First-principles data

Within r²SCAN+rVV10, Ga2TeSe (Cm) is found to have a D_calc of 5.21 g/cm³, an energy above the lowest-energy combination of other phases of 18 meV atom⁻¹ and an atomization energy per atom of 3.35 eV atom⁻¹.
Within r²SCAN, the (331) surface of lithium gallium arsenide LiGa6As9 (F-43m) is found to have a surface energy per unit area of 0.55 J/m2.
Within r²SCAN+rVV10, the (20-21) surface of barium tin sulfide BaSn2S2 (P-3m1) (remark: perhaps lowered by a distortion) is found to have a surface energy per unit area of 0.52 J/m2.
Within r²SCAN+rVV10, BiGaTiS5 (P3) is found to have a computed band-gap energy of 0.41 eV.
Within r²SCAN, TiGeO4 (Cmmm) is found to have a cell volume per atom of 9.9 Å^3/atom.
Within r²SCAN, Ba2Ge2Bi (C2/m) is found to have a formation enthalpy of -0.73 eV atom⁻¹.
Within r²SCAN, the barium nickel ruthenium telluride Ba2NiRuTe6 (P21) is found to have a formation enthalpy of -0.96 eV atom⁻¹.
the lithium manganese gallium telluride Li2Mn2GaTe5 (P21) was studied in r²SCAN, where its total magnetic moment per atom equals 0.90 Bohr magnetons per atom.
the Fe-Zn-Ga compound Fe2ZnGa4 (I4/mmm) was studied in r²SCAN, where its cell volume per atom equals 14.8 Å^3/atom.
Within r²SCAN, the strontium scandium oxide SrScO2 (P21/m) is found to have a total magnetic moment per atom of 0.00 Bohr magnetons per atom.
Ge2WSe7 (P1) was studied in r²SCAN+rVV10, where its computed direct band gap equals 1.12 eV.
Ni7Fe22O40 (P2) was studied in r²SCAN+U, where its formation enthalpy equals -1.61 eV atom⁻¹.
Within r²SCAN, Y2Si5 (P1) is found to have a cell volume per atom of 19.8 Å^3/atom.
Within r²SCAN, the calcium nickel manganese nitride CaNiMn4N4 (P21/m) (remark: the magnetic order is undecided) is found to have a total magnetic moment per atom of 0.06 Bohr magnetons per atom.
the Sc-Ru-Sn compound ScRuSn2 (Immm) was studied in r²SCAN, where its D_calc equals 7.97 g/cm³, its energy above the lowest-energy combination of other phases equals 40 meV atom⁻¹, its atomization energy per atom equals 4.66 eV atom⁻¹ and its DOS at the Fermi level equals 0.60 per eV per atom.
In2SiTe5 (P21) was studied in r²SCAN+rVV10, where its total magnetic moment per atom equals 0.00 Bohr magnetons per atom.